DFT results

With r²SCAN+D3(BJ), we obtain for Mo$_{2}$NbSnS$_{8}$ (space group #38) ([001] axis strained uniaxially by -2.4%) a lattice constant a of 12.18 Å, a b-axis lattice constant of 6.853 Å, a c of 11.20 Å, a density of 4.691 g cm⁻³, an average nearest-neighbor distance of 2.431 Å and a min. Sn–1NN distance of 2.529 Å.
With GGA-PBEsol, we obtain for CoNiPd2 (space group P-6m2) an average volume per atom of 13 Å³/atom.